Computed values

Task: estimate the optB88-vdW result for Pt substituting for Ga in wolframite-type GaTaO4 (P2/c) (25% Pt).
Answer: net spin moment of the cell 0.969 μB and largest spin moment on one atom 0.510 μB

Task: estimate the DFT (r2SCAN) result for a neutral Nb-site vacancy (VNb) (site 2 of 4) in Nb$_3$As$_2$P (Imm2, #44) (36-atom supercell).
Answer: mean outward shift of the defect site's first shell of neighbours 0.000 Å and largest shift of a host atom 0.080 Å

Q: What does r2SCAN+rVV10 give for a neutral W-site vacancy (v$_\text{W}$) (8-fold site) in intermetallic V$_4$W$_3$Mn (P4/mmm, #123) (32-atom cell, chemical potentials of the pure elements)?
A: The formation energy is 3.95 eV.

Q: What does DFT (PBEsol) give for the intermetallic Nb$_5$Bi(100) surface (Cmmm, #65) (film 9.2 angstroms in thickness)?
A: The density of states within about 0.2 eV of the Fermi level is 0.924 states/eV per atom.

Q: What does DFT (PBEsol) give for HfNiSi2 (P21/m)?
A: The lattice constant c is 8.448 Å, the density is 8.624 g/cm³, the mean distance to the nearest neighbour is 2.338 Å and the mean distance from Si to its 3 nearest neighbours is 2.259 Å.

Task: estimate the DFT (r2SCAN) result for Au substituting for Ni (site 3 of 3) in Co4PtNi3 (Pmma) (1 in 12).
Answer: lattice constant a 8.256 Å, lattice constant b 5.031 Å, lattice constant c 4.472 Å, mean distance from the doped site to its 12 nearest neighbours 2.628 Å and change in volume per atom 2.123 %

Task: estimate the LAK result for Bi at the Sn position (BiSn) (site 6 of 6) in Si$_7$GeSn$_6$ (Imm2, #44) (substituted fraction x = 1/12) (remark: doubtful: it includes the strain energy of another functional's geometry).
Answer: substitution energy 1.36 eV

Task: estimate the hybrid DFT (HSE06) result for a slab model of the (111) surface of intermetallic YbIn$_3$ (about 8 Å thick, with lead in place of the outermost indium).
Answer: theoretical band gap 0.00 eV

Q: What does vdW-DF3-opt2 give for intermetallic MgTaRh$_2$ (I4/mmm, #139)?
A: The density of states within about 0.2 eV of the Fermi level is 0.392 states/eV per atom and the mean Fermi velocity is 5.095 10⁵ m/s.

Task: estimate the DFT (PBEsol) result for the (10-11) surface of Ta7V6 (R-3m) (4.3 Å film).
Answer: surface energy 2.96 J/m²

Task: estimate the rMGGAC result for CsKMoOF$_5$ (Imm2, #44).
Answer: largest spin moment on one atom 0.909 μB

Q: What does DFT (PBEsol) give for P at the Te position (PTe) in sulvanite-type copper tantalum telluride (substituted fraction x = 1/16)?
A: The substitution energy is 0.78 eV.

Q: What does DFT (r2SCAN) give for yttrium scandium boride (YScB$_4$) (P6/mmm, #191)?
A: The density of states within about 0.4 eV of the Fermi level is 0.286 states/eV per atom.

Q: What does DFT (PBEsol) give for Sn at the Co position (SnCo) in Heusler FeCo$_2$Ge (Fm-3m, #225) (substituted fraction x = 1/16)?
A: The density of states within about 0.4 eV of the Fermi level is 1.085 states/eV per atom, the spin polarisation near the Fermi level is -65.21 %, the net spin moment of the cell is 41.3 μB and the largest spin moment on one atom is 2.792 μB.

Q: What does hybrid DFT (HSE06) give for the alpha-tin(311) surface (film thickness: 7.9 Å, termination: H)?
A: The electron affinity is 3.63 eV.

Q: What does DFT (LDA) give for the Sr$_2$SbBr(101) surface (I4$_1$/amd, #141) (film 11.6 angstroms in thickness)?
A: The ionization energy is 2.79 eV.

Q: What does hybrid DFT (HSE06) give for Ta3Se4 (P63/m) (remark: doubtful: it includes the strain energy of another functional's geometry)?
A: The formation energy is -0.88 eV per atom.

Task: estimate the DFT (r2SCAN) result for the Hf$_6$CN$_5$(010) surface (Cmmm, #65) (film 20.4 angstroms in thickness).
Answer: mean distance to the nearest neighbour 2.231 Å, distance between the film's outermost nuclei 18.33 Å and shortest distance between two atoms 2.113 Å

Q: What does DFT (r2SCAN) give for CaPdSeO$_6$ (P312, #149)?
A: The theoretical band gap is 2.13 eV.

Q: What does hybrid DFT (HSE06) give for a neutral Ir-on-Hf antisite (next to 8 Zn) in Hf4IrZn3 (Pmmm) (32-atom cell, from the pure elements) (remark: doubtful: it includes the strain energy of another functional's geometry)?
A: The formation energy is 0.56 eV.

Q: What does hybrid DFT (HSE06) give for a 2D sheet of NiC$_4$N$_2$H$_8$O$_4$ (C2/m, #12) (1-layer-thick film)?
A: The hole mass (harmonic mean over directions) is 0.963 m_e and the largest spin moment on one atom is 1.732 μB.

Task: estimate the PBEsol+DMFT result for intermetallic MnFe$_2$Al (I4/mmm, #139).
Answer: largest lasting moment of a d shell in the paramagnet 2.318 μB and largest instantaneous moment of a d shell 2.784 μB

Q: What does DFT (r2SCAN) give for a neutral Cu antisite on the Al site (CuAl) (site 2 of 3) in intermetallic IrNiCu$_2$Al$_4$ (Cmm2, #35) (32-atom supercell)?
A: The mean outward shift of the defect site's first shell of neighbours is 0.002 Å and the largest shift of a host atom is 0.137 Å.

Task: estimate the MGGAC result for a slab model of the (100) surface of intermetallic SrMgAg (slab thickness of about 8 Å, indexed in the ordered cell, Ag atoms nearest the surface replaced with Au).
Answer: work function 3.53 eV